## Cd3Zn2Se4Te in Cm
HSE results
shortest Se–X distance (X in the first shell): 2.480 angstrom
maximum distance from Se to its first-shell neighbors: 2.672 angstrom

## HgZn2CdSSe3 in Cm
HSE results
remark: without LO-TO splitting
ω_max(Γ): 269 cm^-1

## Nb₃VSe₂ in P4mm, #99
HSE06+D3(BJ) results
DOS within ~0.4 eV of EF: 0.419 states/eV per atom

## Al₃PAsSb in Cm, #8, shear strain of +2.25% between the [010] and [001] directions
r²SCAN results
minimum optical phonon frequency ω_min at the Γ point (imaginary modes negative): 55.11 cm^-1

## Na₂AlH₅ in P4/mmm, #123
HSE results
crystallographic density Dx: 1.332 g/cm^3
mean nearest-neighbour (NN) spacing: 1.927 angstrom
lattice parameter a: 5.352 angstrom
length of lattice vector c: 3.394 angstrom
average Na-site bond length (10 nearest neighbors): 2.573 angstrom

## SnSiGe₄N₈ in Pm, #6
r2SCAN+D3(BJ)-ATM results
remark: doubtful: it includes the strain energy of another functional's geometry
enthalpy of mixing ΔH_mix from the Pm end members SnSi₅N₈ and SnGe₅N₈: 19.99 meV per atom

## CsKCdS₂ in P3m1, #156
GGA-PBEsol results
remark: doubtful: the cell is unstable against strain in DFT
elastic constant C11: -156.9 GPa
elastic constant C12: 220.2 GPa
elastic constant C13: 14.18 GPa
elastic constant C33: 32.65 GPa
elastic constant C44: -26.81 GPa

## HfNb₂O₄ in I4₁/amd, #141, cell parameters taken from HfV₂O₄
PET-OMat-S (machine-learned potential) results
remark: doubtful: this method may have relaxed the cell to another structure than the given one; without LO-TO splitting
ω_max(Γ): 682 cm^-1

## MgCd₃Hg₂Te₆ in P3m1, #156
LDA results
computed bandgap energy: 0.20 eV

## Au4CuGaAs in P4/mmm
HSE results
remark: doubtful: it relaxed to a cell whose proportions differ from the given one's by over 8%; without LO-TO splitting
ω_max(Γ): 162 cm^-1

## In₅PSb₄ in R3m, #160, +1.5% isotropic strain within the (0001) plane
GGA-PBEsol results
remark: without LO-TO splitting
ω_max(Γ): 287 cm^-1

## Ti₃Pt₂Ga in P4/mmm, #123
GGA-PBEsol results
DOS within ~0.2 eV of EF: 0.970 states/eV per atom
G_Hill: 89.03 GPa
VRH-averaged elastic modulus E: 229.2 GPa
elastic constant C11: 300.1 GPa
elastic constant C12: 108.9 GPa
elastic constant C13: 130.3 GPa